First-principles data

| Formula | Space group | System | Method | Remark | Result |
|---|---|---|---|---|---|
| gaseous CH2SH⁻ | - | singlet, anion of: sulfanylmethyl radical | ωB97X-D3(BJ) | - | sum of Hirshfeld atomic charges in the CH₂ group -0.62 e; sum of Hirshfeld atomic charges in the SH group -0.38 e |
| gas-phase dissociative ionization e⁻ + InMe2(acac) → InMe(acac) + CH3⁺ + 2 e⁻ | - | acac: acetylacetonato | PBE0-D3(BJ)//ωB97X-D3(BJ) | not checked against measurements | thermochemical onset at 0 K 12.71 eV |
| amorphous In-Zn oxide (In:Zn = 1:5) | - | interstitial H (charge 0; as H on metal; nearest metals Zn at 1.7 Å, Zn at 1.7 Å, Zn at 2.4 Å, Zn at 2.5 Å and Zn at 2.9 Å) | LAK on r2SCAN geometries | not checked against measurements; a learned potential made the glass; the structure isn't a minimum in HSE06; this form is never the stable one in HSE06 | rms EPR linewidth ΔB_rms (whole pattern, In, Ga and H hyperfine structure) 12.7 mT; root-mean-square width of the entire electron spin resonance spectrum arising from indium, gallium and hydrogen hyperfine interactions (neglecting the nucleus that broadens it most) 6.2 mT; spin participation number divided by the number of atoms in the cell (N ≈ 150) 0.068 |
| gas-phase dissociative ionization e⁻ + Ge(allyl)2 → Ge(allyl) + allyl⁺ + 2 e⁻ | - | - | B2GP-PLYP-D3(BJ)//ωB97X-D3(BJ) | not checked against measurements | thermochemical onset at 0 K 10.04 eV |
| gas-phase dissociative electron attachment e⁻ + BMeI2 → BMeI + I⁻ | - | - | r2SCAN-D4//ωB97X-D3(BJ) | not checked against measurements | thermochemical onset at 0 K 0.38 eV |
| Mo(NH)Cl₄* → Mo(NH)Cl₃* + Cl* on the Mo/N-terminated β-Mo₂N(001) surface | - | - | rev-vdW-DF2 | this method missed its lab check | intrinsic activation energy of the surface step, from the adsorbed reactant 0.22 eV |
| low quartz (O₂Si) | - | Pt substitutional on Si, μ_tot(q = +1) = 1 μB, μ_tot(q = 0) = 2 μB | DD-r2SCAN | the spin is unsure | ΔQ in the one-dimensional configuration coordinate diagram (+1/0) 3.84 amu^½ Å; max. atomic displacement, +1/0 0.32 Å |
| GaN in the P63mc structure containing 6.1×10²⁰ zinc impurities per cubic centimeter on 1.39% of the gallium lattice positions | - | periodic dopants in the neutral charge state, lattice vectors of the r2SCAN-relaxed undoped host, spin-orbit effects omitted | r²SCAN | not checked against measurements; the mass is rough, as the band is strongly mixed | Fermi velocity relative to that of the undoped band, corrected for supercell zone folding 0.86 |
| non-crystalline In–Ga–Zn oxide with [In]:[Ga]:[Zn] = 4:2:3 | - | O atom (bonded to 1 In, 1 Ga and 1 Zn; 3.19 Å from the defect) at an O vacancy (charge 0; the missing O was bonded to 3 In and 1 Zn; nearest metals In at 1.9 Å, In at 2.2 Å, Zn at 2.3 Å, In at 2.3 Å and Zn at 3.2 Å) | r²SCAN | not checked against measurements; a learned potential made the glass; it may ionize in a larger cell; with the core hole its sign may differ | ΔE_B(O 1s, initial state) with respect to the pristine-film O average 0.19 eV; change in the atom's initial-state O 1s binding energy on introducing the defect 0.08 eV |
| the gas-phase ligand exchange Si(CH3)4 + SiH2Cl2 → SiCl(CH3)3 + SiH2ClCH3 | - | - | transition-state theory with Eckart tunneling on ωB97M-V//ωB97X-D3(BJ) | not checked against measurements | log10 rate constant (cm3 molecule-1 s-1, 100 °C, high-P limit) -46.0; log10 rate constant (cm3 molecule-1 s-1, 200 °C, high-P limit) -39.5; log10 rate constant (cm3 molecule-1 s-1, 300 °C, high-P limit) -35.2; log10 rate constant (cm3 molecule-1 s-1, 400 °C, high-P limit) -32.1 |
| monoclinic ZrO2 | P21/c | interstitial C | r²SCAN | - | d_NN(C–O) at q = +1 1.40 Å |
| gaseous Rh(iPr-amd)(chd) | - | chd: 1,3-cyclohexadiene, iPr-amd: N,N'-diisopropylacetamidinato | PBE0-D3(BJ) | - | Rh-N bond length (central atom to ligand) 2.083 Å; min. d(Rh-C) (central atom–ligand) 2.075 Å; maximum centre–ligand Rh–C bond distance 2.134 Å; central Rh atomic charge from intrinsic atomic orbitals 0.54 e; net Bader charge on the Rh center 0.58 e |